Calculated properties

Within r²SCAN, LaHTe(20-21) surface (P-6m2, #187) is found to have a surface energy of 0.81 J/m².
Within r2SCAN+rVV10, Li<sub>2</sub>PdSn (F-43m, #216) is found to have a ratio of the second-greatest to the greatest of the three principal plasma energies of 1, a share of sunlight that a flat surface absorbs of 19 %, a transmittance of daylight through a film 10 nm thick of 72 %, a plasmonic quality −ε1/ε2 at 633 nm of 5.80, a reflectance at 633 nm of 91 % and a contrast of the reflectance between polarisations at 633 nm of 0 points.
zinc-blende GaP (F-43m) was studied in HSE06+D3, where its electronic permittivity equals 8.79, its lowest optical vibration at Γ equals 378 cm⁻¹ and its highest vibration at Γ, with the longitudinal shift equals 416 cm⁻¹. In the lab, it shows an electronic permittivity of 9.04 (300 K).
Within r²SCAN, BaAcH<sub>4</sub> (P4/mmm, #123) (wavelength: 633, thickness: 10) is found to have a least plasma energy over polarisations of 3.32 eV, a ratio of the second-greatest to the greatest of the three principal plasma energies of 1, a width of the clear window above the lowest plasmon of 0.75 eV, a reflectance at 633 nm of 5 %, a plasmonic quality −ε1/ε2 at 633 nm of 0.00 and a lightness L* of 38.